At the r²SCAN+rVV10 level, the band of the O-H stretch of OH bonded to Hf (one mode per cell) at the reacting site after the step O-Hf(OMe)3* + H2O → O-Hf(OH)(OMe)2* + MeOH (earlier: Hf(OMe)4 monomer binds at O-H and loses OMe as MeOH) on α-cristobalite SiO₂(101) with a single-silanol density of 4.9 nm⁻² (supercell cross-section 1.6 nm²) (remark: not checked against measurements; the product may have lower forms) shows an IR band intensity per simulation cell (electric field along the surface normal) of 15 km/mol.

At the DFT (PBEsol) level, the band of the Ge-Si stretch of SiH2 bonded to C and Ge (one mode per cell) at the reacting site after the step SiH3CH3(g) → SiH2CH3* + H* (at two bonded surface atoms (bare Ge and bare Ge)) on (110)-oriented silicon with hydrogen surface termination outside the reaction site (supercell cross-section 1.3 nm²) (remark: not checked against measurements; the product may have lower forms; less sure, as it couples to atoms that were held; rough, from few k-points) shows an IR band intensity per simulation cell (sum over both field directions parallel to the surface) of 0.3 km/mol.